Simulation summary

Crystal, System, Functional, Remark, Result
an O vacancy with added H near the interface of amorphous Al2O3 on amorphous SiO2, 0.6 Å into the amorphous Al2O3 from interface 1, TASK, one site in one model; the glass itself may hold the carrier; the passivant doesn't stay bonded at the defect; includes a wider rearrangement of the stack; an unsure charge correction; its depth differs with its charge; the same calculation in HSE06 missed its lab check, transition level above valence band of amorphous Al2O3 (+3/+1) 0.61 eV
zinc blende AlN co-doped with 16.7% Mg and 8.33% Ta on the cation sites, "unstressed, disorder represented by a single Al₃₆Mg₈Ta₄N₄₈ quasirandom cell", DFT (LDA), not checked against measurements, lattice constant a 4.433 Å
abstraction SiH₃N(CH₃)₂(g) + H(g) → SiH₂N(CH₃)₂(g) + H₂(g), -, PW6B95-D3(BJ)//ωB97X-D3(BJ), -, reaction enthalpy at 298 K -66.8 kJ/mol
reaction H2* → 2 H* on Al-terminated RuAl(100) precovered with 7.4 Al per nm², 1.07 nm² surface supercell, harmonic transition-state theory on r2SCAN+rVV10//rev-vdW-DF2, "the same calculation in rev-vdW-DF2 missed its lab check on clean surfaces' barriers; a stray imaginary mode, so a lower structure may lie near", log10 of the forward rate constant in s⁻¹ (200 °C) 2.5; log10 of the forward rate constant in s⁻¹ (300 °C) 3.8; log10 of the forward rate constant in s⁻¹ (400 °C) 4.6